At the GGA-PBEsol level, PdNi3Ge2Si2 (space group Pm) shows a lattice constant a of 5.383 Å, a lattice constant b of 3.387 Å, a lattice constant c of 5.780 Å, a density of 7.625 g/cm³, a mean distance to the nearest neighbour of 2.335 Å and a β of the conventional cell of 90.09 °.